1. FeCo3Pt (P21/m): DFT-PBEsol average volume per atom 12 Å³ per atom